{"formula": "Mn2V", "sg": "Fd-3m", "xc": "PBEsol", "lattice parameter a [Å]": 6.493, "crystal density [g/cc]": 7.804, "mean nearest-neighbor separation [Å]": 2.428}